compound & space group & case & method & E_ord (MLIP) [meV/atom] \\
\hline
tetragonal TcW₄Ti₂ & I4/mmm & pair: Ti W & a learned potential, in random cells that it relaxed and DFT didn't & 54 \\